## Ba5Sb8S17 in C2/c
r²SCAN+rVV10 results
energy separation between the two highest valence bands: 0.00 eV

## barium magnesium aluminum nitride (BaMg$_2$Al$_2$N$_4$) in No. 8
r2SCAN results
energy separation between the two highest valence bands: 0.19 eV

## Li2CaZrF8 in I-4
r2SCAN results
energy separation between the two highest valence bands: 0.00 eV

## francium sodium aluminum phosphide (Fr$_2$NaAlP$_2$) in No. 72
r²SCAN+rVV10 results
energy separation between the two highest valence bands: 0.20 eV

## PtBr$_2$Cl$_2$ in No. 65
r²SCAN+rVV10 results
energy separation between the two highest valence bands: 0.02 eV

## KScP$_2$Se$_7$ in No. 5
r²SCAN+rVV10 results
energy separation between the two highest valence bands: 0.05 eV

## ordered BaTe$_{0.2}$S$_{0.8}$ in No. 12
r²SCAN+rVV10 results
energy separation between the two highest valence bands: 0.18 eV

## barium titanium niobium oxide (Ba$_7$Ti$_2$Nb$_4$O$_{21}$) in No. 166
r2SCAN results
energy separation between the two highest valence bands: 0.00 eV